DFT results

Within r²SCAN+rVV10, CdI2-type FeBr2 [P-3m1] (+2% uniaxial strain along [11-20]) is found to have a density of states within about 0.2 eV of the Fermi level of 0.842 states/eV per atom, a mean Fermi velocity of 1.513 10⁵ m/s, a spin polarisation near the Fermi level of -100 % and a largest spin moment on one atom of 3.580 μB. When unstrained FeBr2 (CdI2 type, P-3m1) is measured, the ordered moment is 4.4 μB (for Fe, extrapolated to 0 K).
Within SevenNet-0+D3(BJ) (machine-learned potential), Hf₃S₄Se₂ [Cm] is found to have a formation energy of -1.59 eV/atom.